Computed values

According to r²SCAN+rVV10, an M-phase (P21/c) HfO2 (-101) film with 8 layers of metal ions and vacuum on both sides (clean slab with optimized in-plane lattice vectors, areas as cleaved) (remark: the same calculation in HSE06 missed its lab check; the k-mesh can miss a band edge) has an ionization energy from the bulk VBM averaged over both surfaces of 7.12 eV.
According to r²SCAN+rVV10, an isolated slab with 4 metal-atom layers built from bulk ferroelectric Pca21 ZrO2 in the (101) orientation (polar c axis, F⁻ adsorption on the positive face and F-for-O substitution on the negative face, 1 of each per 37 Å² surface cell) (remark: the same calculation in HSE06 missed its lab check; the k-mesh can miss a band edge) has a bulk-referenced ionization potential of the positively polarized surface of 7.16 eV and an ionisation potential from the bulk valence band maximum at the negatively polarised face of 7.85 eV.
According to one-shot HSE06 on r²SCAN+rVV10 orbitals and geometries, an isolated slab with 8 metal-atom layers built from bulk ferroelectric Pca21 Hf0.5Zr0.5O2 in the (101) orientation (P_s along c, interleaved Hf and Zr atomic layers, double-sided H2O adsorption, 3 per side per 37 Å² cell) (remark: not checked against measurements; it may have no barrier to the lower form; sensitive to the arrangement of H; only metastable; the k-mesh can miss a band edge) has an ionization energy I at the face with positive polarization charge of 4.60 eV, an ionisation potential at the negatively polarised face of 7.46 eV, an electron affinity χ of the positively poled surface of 0.82 eV, an EA (negative polar face) of 3.67 eV and a theoretical band gap E_g (counting any surface states) of 3.78 eV.
According to r²SCAN+rVV10, a free-standing (001)-cut membrane of rutile-structured TiO2 (P42/mnm) comprising 10 cationic layers (before adsorption) (remark: not checked against measurements; the k-mesh can miss a band edge) has a mean ionization potential (IP) of the top and bottom surfaces of 6.29 eV, an electron affinity E_vac − E_C (avg. of both sides) of 3.70 eV and a theoretical band gap E_g (counting any surface states) of 2.59 eV.